Computed values

crystal	space group	case	theory	remark	result
V2Se	P4/nmm	I substituting for Se, 1 in 8	HISS	-	density of states within about 0.4 eV of the Fermi level 0.524 states/eV per atom
HfCu2Al	P6_3/mmc	neutral antisite Al on the Hf sublattice (Al_Hf), 32-atom cell	TM	-	density of states within about 0.4 eV of the Fermi level 0.388 states/eV per atom
zinc-blende aluminium arsenide	-	neutral As self-interstitial (As_i), 54-atom cell, Al-rich	DFT (r2SCAN)	doubtful	formation energy 5.3 eV
In4AlN2As3 (11-20) surface	R3m	3.9 Å film	r²SCAN+rVV10	-	computed band gap 1.9 eV